[r2SCAN] Cs1 Lu1 O2 [C2/c]: density ρ = 5.54 g/cm^3, E_coh = 5.30 eV/atom [lab value: Cs1 Lu1 O2 (phase not stated): density = 7.8 g/cm³]